Calculated properties

compound  symmetry  case  method  remark  work function [eV]
Cr-Al compound Cr4Al  I4/m  (110) slab, 13.6 Å film  hybrid DFT (HSE06)  -  4.0
Co-Cu-In-Bi compound CoCuInBi  Pmc2_1  (110) slab, 16.1 Å film  DFT (PBEsol)  -  4.2
Ag8Sb (silver antimonide)  I4/mmm  (100) slab, 17.4 Å film  DFT (PBEsol)  -  4.2
AgCoCl3  -  neutral Ag vacancy in a sheet, 20-atom cell  DFT (r2SCAN)  not the ground state  6.7
L12 VPd3(111) surface  -  8.9 Å film  hybrid DFT (HSE06)  -  4.6
NbMo3S8  Cm  sheet, 2 layers  mBEEF  -  6.3
Ni2CuSb (nickel copper antimonide)  -  (110)-oriented film, about 10 Å thick, with Au for the outermost Cu  hybrid DFT (HSE06)  -  4.8
Y-Ru-Cu compound Y8RuCu2  -  (110)-oriented film, about 10 Å thick (on the ordered crystal's own axes), with Lu for the outermost Y  hybrid DFT (HSE06)  doubtful  2.9
ScNbGe (scandium niobium germanide)  -  (001)-oriented film, about 7 Å thick (on the ordered crystal's own axes), with As for the outermost Sc  BEEF-vdW  -  4.4
Pt4SSe4Te3  Pm  nanosheet, 2 layers  HSE06+D3(BJ)  doubtful  4.3
LaHf2Ir2  I4/mmm  (100) surface, 6.7 Å film  DFT (PBEsol)  -  3.8
Sc2HfGe2 (scandium hafnium germanide)  P4/mbm  (100) slab, 7.1 Å film  DFT (PBEsol)  -  3.6
La3Au4Sn2  C2/m  (010) surface, 4.7 Å film  DFT (r2SCAN)  -  4.0
Sr3Al2Ge2 (strontium aluminum germanide)  Immm  (010) slab, 9.6 Å film  HISS  -  3.2
Ca2LaAg2Ge2 (calcium lanthanum silver germanide)  R-3m  (11-20) slab, 6.8 Å film  r2SCAN+SOC  -  3.3
Ca-Zn-Al-Sn compound Ca3ZnAl3Sn2  P-62m  (10-10) slab, 18.8 Å film  DFT (r2SCAN)  -  3.2